Simulation summary

1. BiInS$_2$ [C2/c, monoclinic]: r2SCAN+rVV10 Fermi-level DOS including spin-orbit effects 0.16 per eV per atom
2. Na$_2$BeSiO$_4$ [P2$_1$/c, monoclinic], vacancy on the oxygen sublattice, site 4e at 0.06 0.24 0.38: r2SCAN with HSE06 band edges (remark: further charges may be stable) emission FWHM at 300 K for electron capture in charge state +1 0.82 eV